{"compound": "FeSc4Te", "space_group": "C2/c", "method": "r2SCAN", "A^U": 3.4}
{"compound": "Cr5S4", "space_group": "I4/m", "method": "r2SCAN with spin–orbit coupling", "anisotropy constant K [MJ/m³]": 0.0030, "MAE [meV per magnetic atom]": 0.0006}
{"compound": "FeS6Ta2", "space_group": "Cm", "system": "positive charge carriers (holes)", "method": "HSE06 with spin–orbit coupling", "thermopower S with 1e+18 carriers/cm³ at 900 K [uV/K]": 765, "thermopower S with 1e+19 carriers/cm³ at 900 K [uV/K]": 567, "thermopower S with 1e+20 carriers/cm³ at 900 K [uV/K]": 370, "thermopower S with 1e+21 carriers/cm³ at 900 K [uV/K]": 185}
{"compound": "Ba4In5La", "space_group": "P4/mmm", "method": "r2SCAN", "EFG V_zz (La) [×10²¹ V/m²]": 10.6, "η of the EFG at La": 0.00, "magnitude of e²qQ/h at the La site [MHz]": 53.0, "maximum lanthanum nuclear quadrupole resonance (NQR) frequency [MHz]": 11.4}
{"compound": "VZn8Zr3", "space_group": "R3m", "method": "r2SCAN with spin–orbit coupling", "anisotropy constant K [MJ/m³]": -0.0026, "MAE [meV per magnetic atom]": -0.0031}
{"compound": "C2FeLa", "space_group": "Cc", "method": "r2SCAN with spin–orbit coupling", "orbital moment per Fe atom for M ∥ [1 0 −0.18] [Bohr magnetons]": 0.038}
{"compound": "AuIn3Y8", "space_group": "P6_3mc", "system": "Au-197 Moessbauer spectrometry", "method": "r2SCAN", "Au quadrupole splitting [mm/s]": 1.64, "EFG V_zz (Au) [×10²¹ V/m²]": 15.4, "η of the EFG at Au": 0.00}
{"compound": "Ni3SiTi2", "space_group": "P6_3/mmc", "method": "r2SCAN", "T_C [K]": 149}
{"compound": "orthorhombic perovskite calcium titanate", "system": "Ti self-interstitial (Ti(i))", "method": "r2SCAN with HSE06 band edges", "remark": "further charges may be stable; By its imaginary polar vibration the perfect crystal would distort at 0 K, and these numbers are for the undistorted form", "trap depth E_c − E_t (3+/4+) [eV]": 0.35}
{"compound": "CsS4SiSm", "space_group": "P2_12_12_1", "method": "r2SCAN+rVV10", "√⟨u_a²⟩ of Cs at 298 K [Å]": 0.208, "√⟨u_b²⟩ of Cs at 298 K [Å]": 0.140, "298 K rms displacement ⟨u_c²⟩^(1/2) of cesium atoms [Å]": 0.124, "√⟨u_a²⟩ of Sm at 298 K [Å]": 0.098, "√⟨u_b²⟩ of Sm at 298 K [Å]": 0.104, "298 K rms displacement ⟨u_c²⟩^(1/2) of samarium atoms [Å]": 0.108}
{"compound": "Pt2Yb", "space_group": "Fd-3m", "method": "r2SCAN", "EFG V_zz (Pt) [×10²¹ V/m²]": -23.5, "η of the EFG at Pt": 0.00}
{"compound": "LaYNiIr", "space_group": "Amm2", "system": "193Ir Mössbauer spectrum", "method": "r2SCAN", "Ir quadrupole splitting [mm/s]": -2.40, "EFG V_zz (Ir) [×10²¹ V/m²]": -14.1, "η of the EFG at Ir": 0.82}
{"compound": "FeIrSc4", "space_group": "C2/c", "system": "Ir-193 Moessbauer spectrometry", "method": "r2SCAN", "Ir quadrupole splitting [mm/s]": 2.09, "EFG V_zz (Ir) [×10²¹ V/m²]": 12.6, "η of the EFG at Ir": 0.67}
{"compound": "Ta3Hf on amorphous SiO2", "method": "r2SCAN", "remark": "a learned potential made the glass; the effective work function missed its lab check", "ideal work of separation with unrelaxed surfaces [J/m^2]": 2.746}
{"compound": "Ca5F2N4Ta", "space_group": "Amm2", "method": "r2SCAN", "volume [A^3/atom]": 16.1}
{"compound": "Ba4BiGa", "space_group": "C2/c", "method": "r2SCAN", "EFG V_zz (Ga) [×10²¹ V/m²]": 9.35, "η of the EFG at Ga": 0.08, "magnitude of e²qQ/h at the Ga site [MHz]": 38.6, "maximum gallium nuclear quadrupole resonance (NQR) frequency [MHz]": 19.3, "EFG V_zz (Bi) [×10²¹ V/m²]": 17.4, "η of the EFG at Bi": 0.33}
{"compound": "TiAu4", "space_group": "I4/m", "method": "r2SCAN", "magnitude of e²qQ/h at the Au site [MHz]": 70.2, "maximum gold nuclear quadrupole resonance (NQR) frequency [MHz]": 35.3}
{"compound": "CuMnFeO4", "space_group": "P4122", "method": "r2SCAN", "T_C [K]": 119, "mean-field ordering temperature [K]": 205, "asymptotic Curie temperature [K]": -154, "magnon bandwidth W [meV]": 64, "spin wave stiffness D [meV Å²]": 75, "exchange stiffness constant [pJ/m]": 0.82}
{"compound": "SrHfO3(010)/PbS(100) heterointerface", "method": "r2SCAN+rVV10 with HSE06 band edges", "remark": "this method missed its lab check", "barrier height for electrons going from PbS to SrHfO3 [eV]": 2.72}
{"compound": "Pbca HfO2(010) on P21/c Sr2B2O5(101)", "method": "r2SCAN+rVV10", "work per unit area to separate the interface into two free surfaces [J/m^2]": 1.28, "interface dipole Δ [eV]": 5.18}
{"compound": "GeO8Sn3", "space_group": "Immm", "system": "Cl incorporated on the O sublattice (Cl(O)), lattice site 4h, frac. coords 0 0.2 0.5, in the growth limit where the defect forms most readily", "method": "r2SCAN with HSE06 band edges", "remark": "further charges may be stable", "defect formation energy with E_F halfway between the VBM and CBM [eV]": 1.08}
{"compound": "Li8O9Ta2", "space_group": "P-1", "system": "Cl incorporated on the O sublattice (Cl(O)), 2i site at (0.42, 0.36, 0.06), under the growth conditions most favorable for the defect", "method": "r2SCAN with HSE06 band edges", "remark": "further charges may be stable", "defect formation energy with E_F halfway between the VBM and CBM [eV]": 0.44}
{"compound": "IrTiV2", "space_group": "Ama2", "method": "r2SCAN", "magnitude of e²qQ/h at the Ir site [MHz]": 53.6, "maximum iridium nuclear quadrupole resonance (NQR) frequency [MHz]": 26.9}
{"compound": "Ge3Ru2", "space_group": "P-4c2", "system": "at the r²SCAN equilibrium geometry", "method": "G0W0 and the Wannier-Mott model, for the lowest exciton, which may be dark or indirect", "remark": "with the binding by the Wannier–Mott model", "theoretical optical band gap [eV]": 0.60, "experiment": "band gap = 0.34 eV (tetragonal high-temperature phase, high-temperature phase, gap derived from resistivity, resistivity vs temperature)"}